| crystal | space group | system | theory | remark | surface energy γ [J/m²] |
|---|---|---|---|---|---|
| Au5Sr7 | C2/m, monoclinic | (20-3) surface plane | DFT (r2SCAN) | - | 0.51 |
| beta-Gd2B4O9 | - | (100) surface plane | DFT (r2SCAN) | - | 0.88 |
| Pd6Si | Cmcm, orthorhombic | (113) surface plane | DFT (r2SCAN) | - | 1.51 |
| Bi3Sr | Pm-3m, cubic | (211) surface plane | DFT (r2SCAN) | - | 0.45 |
| InMg2N | P6_3/mmc, hexagonal | (0001) surface plane | DFT (r2SCAN) | - | 0.70 |
| CoRu3 | P-6m2 | (10-11) surface | DFT (r2SCAN) | - | 2.88 |
| Zr4CoCu | I422 | (321) surface | DFT (r2SCAN) | - | 1.87 |
| W2SmCsO8 | C2/c, monoclinic | (31-1) surface plane | DFT (r2SCAN) | - | 0.66 |
| CsSm2CuSe4 | Cmcm | (110) surface | DFT (r2SCAN) | - | 0.46 |
| AlSc2Si | Amm2, orthorhombic | (001) surface plane | DFT (r2SCAN) | - | 1.08 |
| Zn3Dy5 | I4/mcm, tetragonal | (114) surface plane | DFT (r2SCAN) | - | 1.16 |
| Ir2VTi | Cmcm, orthorhombic | (311) surface plane | DFT (r2SCAN) | - | 2.90 |
| B2 ZrRu | Pm-3m | (210) surface | DFT (r2SCAN) | - | 2.47 |
| Hf4GaAlC2 | P-6m2 | (10-10) surface | DFT (LDA) | - | 2.20 |
| Bi2Ag2Ca | P4/nmm, tetragonal | (111) surface plane | r²SCAN+rVV10 | perhaps lowered by a distortion | 0.56 |
| Zr6Hf3O | Cmc2_1, orthorhombic | (221) surface plane | DFT (r2SCAN) | - | 1.93 |
| CsMo3Cl7 | P-31c | (11-22) surface | r²SCAN+rVV10 | - | 0.24 |
| Sr16Rh8Ta7PO48 | I4/m | (001) surface | DFT (r2SCAN) | - | 1.32 |
| TiAlN2 | P4/mmm, tetragonal | (110) surface plane | DFT (r2SCAN) | - | 1.42 |
| K2WSe4 | Pnma | (210) surface | r²SCAN+rVV10 | - | 0.25 |
| Hf3ZrO | Cm | (110) surface | DFT (r2SCAN) | - | 2.10 |
| PtGe64 | R-3m | (0001) surface | DFT (PBEsol) | - | 1.03 |
| InPt2Y | P6_3/mmc, hexagonal | (0001) surface plane | DFT (r2SCAN) | - | 1.32 |
| Y2Ag2Zn | Immm | (011) surface | r²SCAN+rVV10 | - | 1.23 |
| Zn3InGaO6 | R3m | (11-20) surface | DFT (r2SCAN) | - | 1.20 |
| GaIn15Sb16 | Cm, monoclinic | (001) surface plane | r²SCAN+rVV10 | - | 0.48 |
| MgB | Cmcm, orthorhombic | (150) surface plane | DFT (r2SCAN) | - | 1.01 |
| Ga4BaO7 | C2/c, monoclinic | (31-1) surface plane | DFT (r2SCAN) | - | 1.03 |
| rhombohedral lead metaniobate | R3m, rhombohedral | (13-41) surface plane | DFT (r2SCAN) | perhaps lowered by a distortion | 0.85 |
| Au3K3Sb2 | R-3m, rhombohedral | (0001) surface plane | r²SCAN+rVV10 | - | 0.31 |
| calcium titanium oxide (CaTiO3) | R-3, rhombohedral | (20-25) surface plane | DFT (r2SCAN) | - | 1.08 |
| PbGaO4B | Pnma, orthorhombic | (201) surface plane | DFT (r2SCAN) | may be polar | 0.79 |